zinc-blende GaAs (space group F-43m), Te on As's site next to a vacancy of As, net spin 0 μB at charge +2 and 1 μB at charge +1; hybrid DFT (HSE06) (remark: one charge is never the lowest (negative U); other motions may carry the capture; one vibration describes it poorly; such barriers missed their lab check, and real ones can be far lower); Marcus-theory energy barrier to electron capture, initial charge +2 0.03 eV
cubic boron nitride, cobalt incorporated on the boron sublattice, net spin 1 μB at charge +1 and 2 μB at charge 0; hybrid DFT (HSE06) (remark: the carrier changes its orbital on the way; such barriers missed their lab check, and real ones can be far lower); Marcus barrier for hole capture in charge state 0 0.13 eV
baddeleyite-type hafnium oxide, hydrogen at an interstitial site neighboring tantalum incorporated on the hafnium sublattice, net spin 0 μB at charge 0 and 1 μB at charge -1; HISS (remark: such barriers missed their lab check, and real ones can be far lower); Marcus-theory energy barrier to electron capture, initial charge 0 0.00 eV
4H-SiC (space group P63mc), interstitial C next to interstitial C, net spin 0 μB at charge +2 and 1 μB at charge +1; hybrid DFT (HSE06) (remark: such barriers missed their lab check, and real ones can be far lower); Marcus-theory energy barrier to electron capture, initial charge +2 2.24 eV; hole capture barrier E_b (classical, CCD, initial charge state q = +1) 0.02 eV; Marcus barrier for hole capture in charge state +1 0.03 eV
silicon-I, silicon interstitial neighboring a substitutional gold dopant, net spin 1 μB at charge 0 and 0 μB at charge -1, in a metastable form at charge 0; DFT (r2SCAN) (remark: it has rearranged away from the named sites; one charge is never the lowest (negative U); one vibration describes it poorly; from an extrapolated curve; such barriers missed their lab check, and real ones can be far lower); Marcus-theory energy barrier to electron capture, initial charge 0 0.00 eV; Marcus barrier for hole capture in charge state -1 0.00 eV
α-quartz SiO2 (space group P3221), interstitial F, net spin 0 μB at charge +1 and 1 μB at charge 0, in a metastable form at charge +1; hybrid DFT (HSE06) (remark: the same atoms are lower as another defect; one vibration describes it poorly; from an extrapolated curve; such barriers missed their lab check, and real ones can be far lower); Marcus-theory energy barrier to electron capture, initial charge +1 0.37 eV; hole capture barrier E_b (classical, CCD, initial charge state q = 0) 0.73 eV; Marcus barrier for hole capture in charge state 0 0.80 eV
anatase TiO2 (space group I41/amd), Mg on Ti's site, net spin 1 μB at charge -1 and 0 μB at charge -2; DFT (r2SCAN) (remark: one charge is never the lowest (negative U); from an extrapolated curve; such barriers missed their lab check, and real ones can be far lower); Marcus-theory energy barrier to electron capture, initial charge -1 0.37 eV
bixbyite indium oxide, vacancy on the oxygen sublattice neighboring titanium incorporated on the indium sublattice, on the In site with 6 O neighbours at a mean 2.19 Å, net spin 1 μB at charge +2 and 0 μB at charge +1, in a metastable form at charge +1; hybrid DFT (HSE06) (remark: a lower state was found; one charge is never the lowest (negative U); the pair isn't bound at some charges; the host also self-traps holes; from an extrapolated curve; such barriers missed their lab check, and real ones can be far lower); Marcus barrier for hole capture in charge state +1 1.77 eV